| formula | system | theory | remark | result |
|---|---|---|---|---|
| a free-standing (001) film of 6 cation layers cut from polar orthorhombic (Pca21) Hf0.5Zr0.5O2 | polar axis c, Hf and Zr in alternate planes, with 1 HF taken up on each face per 26 Å² cell, faces named by its polarization as cut | LDA on r²SCAN+rVV10 geometries | not checked against measurements; the film left that phase as it relaxed, and what it became depends on the search | surface excess energy per unit area relative to the parent crystal and gaseous HF at 0 K, averaged over both sides 0.339 J/m²; E_form from bulk monoclinic P21/c and free molecular HF at 0 K 137.2 meV per cation |
| Pca2_1 HfO2 (111) slab in vacuum (3 cation layers) | polar axis along c, 4 H2O adsorbed on each surface per 45 Å² cell | one-shot HSE06 on r²SCAN+rVV10 orbitals and geometries | not checked against measurements; includes the effect of the field from its faces' net charge | surface excess energy per unit area relative to the parent crystal and gaseous H2O at 0 K, averaged over both sides -0.146 J/m²; E_form from bulk monoclinic P21/c and free molecular H2O at 0 K 3.5 meV per cation |
| Pca2_1 ZrO2 (001) slab in vacuum (3 cation layers) | bare slab, polar direction along c, face labels follow the polarization of the bulk-truncated structure | LDA on r²SCAN+rVV10 geometries | not checked against measurements; the film left that phase as it relaxed, and what it became depends on the search | slab energy in excess of the bulk crystal divided by the total area of both surfaces 1.683 J/m²; total energy relative to the bulk m-phase (P21/c) 974.6 meV per cation; difference in vacuum energy level, positively poled face minus negatively poled face -0.02 eV |
| a free-standing (001) film of 2 cation layers cut from α-PbO2-type (Pbcn) GeO2 | indexed on a 4.3 × 5.3 × 4.8 Å cell, bare | HSE06 on r²SCAN+rVV10 geometries | not checked against measurements; the film left that phase as it relaxed, and what it became depends on the search | slab energy in excess of the bulk crystal divided by the total area of both surfaces 0.740 J/m²; energy relative to bulk rutile (P42/mnm) 643.8 meV per cation; absolute electrostatic potential energy difference between the vacuum regions on either side of the slab 0.00 eV |